DFT results

With r²SCAN+rVV10, we obtain for the band of the O-H stretch of OH bonded to Hf (the higher in wavenumber of 2 such; one mode per cell) at the reacting site after the step Hf-O-H* + SiCl4 → Hf-O-SiCl3* + HCl (earlier: HfCl4 binds at O-H and loses Cl as HCl, then H2O replaces the grafted group's Cl with OH, releasing HCl (three times)) on α-cristobalite SiO2(101) with 4.9 single silanols per nm² (1.6 nm² cell) (remark: such values missed their lab check in r2SCAN+rVV10; the product may have lower forms) a harmonic wavenumber of 3862 cm-1, a 0→1 transition wavenumber (Morse oscillator estimate) of 3677 cm-1 and a vibrational wavenumber in the harmonic approximation with hydrogen exchanged for deuterium of 2814 cm-1.

Calculations on the band of the bend of SiH bonded to three Si (6 modes per cell) at the reacting site after the step SiH2Cl2(g) → SiHCl2* + H* (at two bonded surface atoms (bare Si and bare Si)) on otherwise H-terminated Si(110) (cell area 1.3 nm²) with rev-vdW-DF2 (remark: the product may have lower forms) yield an intensity-weighted centroid of the harmonic frequencies of 611 cm-1.

With rev-vdW-DF2, we obtain for the band of the antisymmetric Si-N stretch of NH bonded to two Si (one mode per cell) at the reacting site after the step N-H* + SiMe3(NMe2) → N-SiMe2(NMe2)* + CH4 on β-Si3N4(0001) with 6.0 NH2 and 6.0 NH per nm² (1.5 nm² cell) (remark: such values missed their lab check in r2SCAN+rVV10; the product may have lower forms) a harmonic wavenumber of 954 cm-1.